Simulation summary

tin dioxide [I4/m], [100]–[001] shear strain: +1.12% | PBEsol | calculated band gap 1.87 eV; vs observed: unstrained SnO2 (P42/mnm): band gap 3.5 eV (approximate)
InNiSb [F4̄3m] | HSE06 | calculated band gap 0.00 eV
CBrN [Pmmn], +0.8% (010) biaxial strain | HSE06+D3 | calculated band gap 6.49 eV
platinum [R3̄m] | HSE03+SOC | calculated band gap 0.00 eV; vs observed: Pt (phase not stated): band gap 0 eV (a metal, no gap)
Ge₆TeSe₃S₂ [P1] | mBJ | calculated band gap 0.38 eV
SnSTe [I2₁2₁2₁] | r²SCANh | calculated band gap 1.86 eV
Rb₂SrF₂I₂ [I4/mmm] | HSE06 | calculated band gap 5.13 eV
HfTaSnS₆ [P3m1], constrained to the HfTaSnSe₆ lattice | SCAN | calculated band gap 0.00 eV
Ti₂Si₅C₇ [R3m], -0.75% (0001) biaxial strain | GFN1-xTB (tight binding) | calculated band gap 0.41 eV
Hf₂CrMn [Fm3̄m] | HSE06 | calculated band gap 0.00 eV
Ag₃Cu₅ [P2/m], +3% equibiaxial strain in (001), other strain components zero | PBEsol | calculated band gap 0.00 eV
TeSe₃O [P1] | PBEsol | calculated band gap 1.03 eV